| Crystal | Case | Method | Remark | Result |
|---|---|---|---|---|
| amorphous Ga-Zn-O with Ga:Zn = 5:1 | O atom (neighbours Ga at 1.87 Å (which has 3 O), Ga at 2.05 Å (5 O), Zn at 2.11 Å (4 O), Ga at 2.16 Å (5 O); 2.61 Å from the defect) at an O vacancy (charge +1; the missing O was bonded to 2 Ga and 1 Zn; nearest metals Ga at 1.5 Å, Zn at 2.3 Å, Ga at 2.4 Å, Ga at 3.0 Å and Zn at 3.5 Å) | HSE06 on r2SCAN geometries | a learned potential made the glass; this form is never the stable one in HSE06 | s-like net spin within the atom's PAW radius 0.006 electrons; p-orbital spin population in the atom's PAW sphere 0.060 electrons |
| melt-quenched amorphous InGaZnO4 (quench rate 3 K/ps) | Ga atom (neighbours O at 1.80, 1.83, 1.83 and 1.89 Å; nearest metal Zn at 2.90 Å; 4.4 Å from the defect) at an O vacancy holding two H (charge +1; as H2; the missing O was bonded to 1 In, 1 Ga and 1 Zn; nearest metals In at 2.1 Å, Zn at 2.4 Å, Zn at 2.9 Å, Ga at 3.0 Å and Ga at 3.2 Å) | DFT-r2SCAN | a learned potential made the glass; it may ionize in a larger cell; this form is never the stable one in HSE06 | s-like net spin within the atom's PAW radius 0.006 electrons; p-orbital spin population in the atom's PAW sphere 0.006 electrons; d-orbital spin population in the atom's PAW sphere 0.001 electrons |
| amorphous Ga-Zn-O with Ga:Zn = 1:1 | O atom (neighbours Ga at 1.92 Å (which has 4 O), Ga at 1.95 Å (4 O), Zn at 2.03 Å (4 O), Zn at 2.10 Å (4 O); 3.13 Å from the defect) at an O vacancy (charge +1; the missing O was bonded to 2 Ga and 1 Zn; nearest metals Ga at 1.8 Å, Zn at 2.0 Å, Ga at 2.7 Å, Ga at 3.5 Å and Ga at 3.6 Å) | LAK on r2SCAN geometries | a learned potential made the glass; this form is never the stable one in HSE06 | s-like net spin within the atom's PAW radius 0.003 electrons; p-orbital spin population in the atom's PAW sphere 0.048 electrons |
| amorphous In-Ga-Zn oxide (In:Ga:Zn = 1:3:6) | O atom (neighbours Ga at 1.88 Å (which has 3 O), Zn at 2.07 Å (4 O), Zn at 2.08 Å (4 O), In at 2.20 Å (5 O); 2.66 Å from the defect) at an O vacancy (charge +1; the missing O was bonded to 1 In, 1 Ga and 2 Zn; nearest metals Ga at 1.8 Å, In at 2.0 Å, Zn at 2.1 Å, Zn at 2.1 Å and Zn at 3.5 Å) | HSE06 on r2SCAN geometries | a learned potential made the glass; this form is never the stable one in HSE06 | s-like net spin within the atom's PAW radius 0.009 electrons; p-orbital spin population in the atom's PAW sphere 0.055 electrons |
| amorphous In-Ga-Zn oxide (In:Ga:Zn = 1:3:2) | Ga atom (neighbours O at 1.78, 1.81 and 1.83 Å; nearest metal In at 2.95 Å; 3.72 Å from the defect) at an O vacancy holding one H (charge 0; as H on metal; the missing O was bonded to 1 In, 1 Ga and 1 Zn; nearest metals Zn at 1.9 Å, In at 2.2 Å, Ga at 2.9 Å, Zn at 3.3 Å and Zn at 3.7 Å) | LAK on r2SCAN geometries | a learned potential made the glass; this form is never the stable one in HSE06 | s-like net spin within the atom's PAW radius 0.029 electrons; p-orbital spin population in the atom's PAW sphere 0.065 electrons; d-orbital spin population in the atom's PAW sphere 0.017 electrons |
| amorphous In-Ga-Zn oxide (In:Ga:Zn = 1:1:2) | H atom (neighbours Zn at 2.20 Å (which has 4 O), In at 2.25 Å (5 O); nearest O at 1.83 and 2.63 Å; H at 0.787 Å) at an O vacancy holding two H (charge +1; as H2; the missing O was bonded to 2 In and 2 Zn; nearest metals In at 2.1 Å, Zn at 2.3 Å, In at 2.6 Å, Zn at 3.0 Å and Ga at 3.4 Å) | LAK on r2SCAN geometries | a learned potential made the glass; it may ionize in a larger cell; this form is never the stable one in HSE06 | s-like net spin within the atom's PAW radius 0.037 electrons |
| amorphous Ga2O3 | H atom (neighbours Ga at 1.55 Å (which has 4 O); nearest O at 2.61 and 2.65 Å) at an O vacancy holding one H (charge 0; as H on metal; the missing O was bonded to 3 Ga; nearest metals Ga at 1.7 Å, Ga at 1.9 Å, Ga at 2.5 Å, Ga at 3.3 Å and Ga at 3.3 Å) | DFT-r2SCAN | a learned potential made the glass; this form is never the stable one in HSE06 | s-like net spin within the atom's PAW radius 0.029 electrons |
| amorphous In-Ga-Zn-O (In:Ga:Zn = 1:2:1) | H atom (neighbours Ga at 1.62 Å (which has 3 O), In at 2.01 Å (4 O); nearest O at 2.51 and 2.69 Å) at an O vacancy holding one H (charge 0; as H on metal; the missing O was bonded to 1 In, 1 Ga and 1 Zn; nearest metals Ga at 1.8 Å, In at 2.1 Å, Zn at 2.5 Å, Ga at 2.9 Å and Zn at 3.1 Å) | LAK on r2SCAN geometries | a learned potential made the glass; it may ionize in a larger cell; this form is never the stable one in HSE06 | s-like net spin within the atom's PAW radius 0.011 electrons |
| amorphous In-Ga-O with In:Ga = 1:1 | In atom (neighbours O at 2.07, 2.12, 2.15, 2.20 and 2.34 Å; nearest metal Ga at 2.93 Å; 2.23 Å from the defect) at an O vacancy (charge +1; the missing O was bonded to 3 In and 1 Ga; nearest metals In at 2.1 Å, In at 2.2 Å, In at 2.5 Å, Ga at 3.2 Å and Ga at 3.2 Å) | LAK on r2SCAN geometries | a learned potential made the glass; this form is never the stable one in HSE06 | s-like net spin within the atom's PAW radius 0.027 electrons; p-orbital spin population in the atom's PAW sphere 0.021 electrons; d-orbital spin population in the atom's PAW sphere 0.007 electrons |
| amorphous In-Ga-Zn-O (In:Ga:Zn = 5:1:3) | In atom (neighbours O at 2.08, 2.09, 2.15 and 2.32 Å; nearest metal Zn at 3.01 Å; 2.03 Å from the defect) with the most spin in its sphere at an O vacancy (charge +1; the missing O was bonded to 4 In; nearest metals In at 2.0 Å, In at 2.4 Å, In at 2.6 Å, In at 2.6 Å and Zn at 3.3 Å) | LAK on r2SCAN geometries | a learned potential made the glass; it may ionize in a larger cell | s-like net spin within the atom's PAW radius 0.125 electrons; p-orbital spin population in the atom's PAW sphere 0.080 electrons; d-orbital spin population in the atom's PAW sphere 0.003 electrons |